{"formula": "4H-silicon carbide", "sg": "P63mc, no. 186", "case": "F substitutional on C (F_C), 4H polytype, hexagonal (h) C site, neutral, 1 unpaired electron, F relaxed off the site", "xc": "PBEsol (partly with r2SCAN force constants) + T-matrix", "remark": "not checked against measurements; leaves out scattering by the defect's spin or reorientation; from a small supercell, whose images affect the defect strongly; rough, as an atom is too loosely held to be harmonic", "phonon frequency at the scattering resonance [THz]": 3.5}